Simulation summary

Q: What does r2SCAN give for interstitial H in amorphous In-Ga-Zn oxide (In:Ga:Zn = 3:1:1) (charge +1, as a hydroxyl whose O is bonded to In at 2.13 Å, In at 2.18 Å, In at 2.25 Å, with the next O 2.18 Å from H) (remark: a learned potential made the glass; this method's wavenumbers just missed their lab check)?
A: The harmonic O-H stretch wavenumber is 3583 cm-1, the O-H bond length is 0.975 Å and the Bader charge of H is 0.59 e.

Q: What does HSE06 ΔSCF on r2SCAN geometries give for an In atom (with a share of the trapped electrons; neighbours O at 2.14, 2.25, 2.26, 2.29 and 2.46 Å; nearest metal Zn at 2.69 Å; 1.94 Å from the defect) at an O vacancy (charge 0; the missing O was bonded to 1 In and 3 Zn; nearest metals Zn at 1.6 Å, Zn at 1.8 Å, In at 1.9 Å, Zn at 2.5 Å and Ga at 3.3 Å) in amorphous InGaZnO4 (remark: not checked against measurements; a learned potential made the glass)?
A: The core-level In 3d binding-energy shift (relative to its element's mean in the defect-free film) is -0.45 eV.

Q: What does r2SCAN+rVV10 give for rutile TiO2 with 2 La_Ti and 1 V_O per 8-f.u. cell (lowest arrangement found, (101) film clamped to the lattice of MoO2, space group P1) (remark: not checked against measurements; the rutile cell is probably only metastable; the rutile cell is partly reconstructed; for one orientation of the dopants)?
A: The share of O in the valence band edge is 0.96, the share of Ti in the conduction band edge is 0.90 and the share of O in the conduction band edge is 0.08.

Task: estimate the HSE06 ΔSCF result for an O atom (bonded to 2 Si at 1.63 to 1.64 Å with an angle of 131°; 3.5 Å from the defect's centre; 1.7 Å into the Si from the interface) at a Si dangling bond (backed by three Si, a model of the Pb1 centre) (charge -1; 0.7 Å into the Si from the interface) in a stack of SiO2/Si(001) stack (structure 3) (remark: atoms' shifts narrowly missed their lab check; one small model of the interface; includes this model's interface dipole).
Answer: core-level O 1s binding-energy shift (relative to the mean line inside the amorphous SiO2 without the defect) -2.30 eV

Task: estimate the HSE06 result for a Zn interstitial defect in diamond cubic silicon (charge +1, spin 1/2, about Td symmetry) (remark: probably depends on the cell's size).
Answer: net spin on all the Si atoms 0.80 electrons and net spin on all the Zn atoms 0.20 electrons

Q: What does optB88-vdW//rev-vdW-DF2 give for Ru(CO)4* on Al-terminated RuAl(100) precovered by C2H5* at 3.7 nm⁻² (1.07 nm² cell) (remark: the same calculation in rev-vdW-DF2 missed its lab check on clean surfaces; it may split as it lands)?
A: The adsorption energy (negative if bound) is -2.31 eV and the change in adsorption energy from the clean surface (positive if weaker) is 0.79 eV.

Task: estimate the transition-state theory on RPBE//r2SCAN+rVV10 result for the etch step HCl(g) → Cl (on 1 Ti) + H (on 1 O) (HCl splitting its H-Cl bond, starting over Ti and O) on hydroxylated anatase TiO2(001), with 4.7 terminal OH per nm² (1.28 nm² cell) (remark: not checked against measurements).
Answer: log10 of the rate of crossing the barrier in s⁻¹ (from the gas at 1 Torr, per free site, 25 °C) -4.2, log10 of the rate of crossing the barrier in s⁻¹ (from the gas at 1 Torr, per free site, 250 °C) -1.1 and log10 of the rate of crossing the barrier in s⁻¹ (from the gas at 1 Torr, per free site, 600 °C) 0.6

Q: What does rev-vdW-DF2 give for splitting of Rh(C2H4)(PF3)2* into co-products Rh(PF3)2* and C2H4* on the (111) face of rhodium (remark: this method missed its lab check)?
A: The activation barrier from the adsorbed reactant is 0.52 eV.

Q: What does r2SCAN+rVV10 give for near-interfacial V_O in an amorphous HfO2/InGaZnO4 bilayer, both layers amorphous (6.7 Å into the amorphous InGaZnO4 from interface 2, total charge 0, reaction: the O vacancy + H2 → 2 H on its cations) (remark: one path at one site in one model; may include a change elsewhere in the stack; the products have a lower arrangement; not checked against measurements)?
A: The reverse barrier is 1.12 eV.

Q: What does ωB97M-V/C-PCM//B3LYP-D4 give for HF2⁻ attack on an Y(OH)F(H2O)-OY(OH)2(H2O) cluster representing Y2O3 with Y–O bond rupture in aqueous medium (3 further explicit waters, etchant at 1 mol/L, an alternative to the lowest path found, a path on which the metal first binds the new group) (remark: this method missed its lab check; the metal has fewer neighbors than in many solids, so may react far more easily than its film; the metal may hold too few waters; ωB97M-V's barriers on metals are below measured ones; forms with a further bridge, which can be much lower, were left out)?
A: The Gibbs energy barrier at 25 °C (largest rise from the reactants or any minimum reached first) is 70.0 kJ/mol.

Task: estimate the ωB97M-V/SMD//B3LYP-D4 result for aqueous-phase scission of the aluminum–nitrogen bond in Al(OH)2(H2O)-NHAl(OH)2(H2O) (a molecular model for AlN) by H3PO4 (3 further explicit waters, etchant at 1 mol/L, a path on which the metal first binds the new group) (remark: this method missed its lab check; the change with temperature is unreliable; the metal has fewer neighbors than in many solids, so may react far more easily than its film; the metal may hold too few waters; ωB97M-V's barriers on metals are below measured ones; forms with a further bridge, which can be much lower, were left out).
Answer: Gibbs energy barrier at 80 °C (largest rise from the reactants or any minimum reached first) 53.7 kJ/mol, log10 of the Eyring rate per bond in s⁻¹ (80 °C, 1 mol/L of etchant) 4.9, Gibbs energy barrier at 160 °C (largest rise from the reactants or any minimum reached first) 52.6 kJ/mol and log10 of the Eyring rate per bond in s⁻¹ (160 °C, 1 mol/L of etchant) 6.6

Q: What does rev-vdW-DF2//r2SCAN+rVV10 give for the reaction [C4H7O]* + Mo(NtBu)2(NMe2)2 → NMe2* + [C4H7O]Mo(NtBu)2(NMe2)* (Mo(NtBu)2(NMe2)2 = bis(tert-butylimido)bis(dimethylamido)molybdenum) at a full inhibitor layer of butanal (bound by butanal → C4H7O* + ½ H2; 4.0 per nm²), less one molecule per cell, on bare W(110) surface (1.48 nm² cell) (remark: not checked against measurements; an unconfirmed saddle; its electronic state is in doubt)?
A: The transition-state energy (relative to the separated reactants) is 1.25 eV and the activation barrier (from the adsorbed state) is 2.12 eV.